Computed values

## monoclinic K₂Ti₂O₅(010) surface in C2/m, #12, 3.8 Å film
r2SCAN results
valence band maximum below the vacuum level: 4.9 eV

## KScSe₂, (112̄0)-oriented film, about 14 Å thick (on the ordered crystal's own axes)
LDA results
valence band maximum below the vacuum level: 4.5 eV

## orthorhombic CdAs₂(110) surface in Pna2₁, #33, 9.9 Å film
PBEsol results
valence band maximum below the vacuum level: 4.6 eV

## trigonal CsCaInBr₆(112̄0) surface in P312, #149, 3.6 Å film
HSE06 results
valence band maximum below the vacuum level: 7.2 eV